| Formula | System | Method | Remark | Result |
|---|---|---|---|---|
| wurtzite AlN with Lu on 8.33% of the cation sites | (0001) film at +2% biaxial strain, one quasi-random Al44Lu4N48 cell, uniform polarization reversal through the layered hexagonal structure | HSE06 on r2SCAN+rVV10 geometries | - | calculated bandgap (at the transition state) 4.12 eV |
| low-density non-crystalline InGaZnO4 (mass density 4.75 g/cm³) | Ga atom (neighbours O at 1.84, 1.86 and 1.87 Å; H at 1.57 Å; nearest metal Zn at 3.14 Å; 1.57 Å from the defect) at an O vacancy holding one H (charge -1; as H on metal; the missing O was bonded to 2 In, 1 Ga and 1 Zn; nearest metals Zn at 2.1 Å, Ga at 2.2 Å, In at 2.6 Å, Ga at 3.2 Å and In at 3.2 Å) | DFT (r2SCAN) | not checked against measurements; a learned potential made the glass; it may ionize in a larger cell; metals trap two of the electrons, and in HSE06 such forms are almost never as stable as charge +1; includes a lasting rearrangement of the glass; without the cell's charged background, about 0.2 eV higher per unit of positive charge; with the core hole its sign may differ | initial-state chemical shift of the Ga 1s binding energy from its mean in the defect-free film 0.00 eV; Ga 1s binding energy shift in the initial-state approximation, relative to the same atom without the defect -0.07 eV |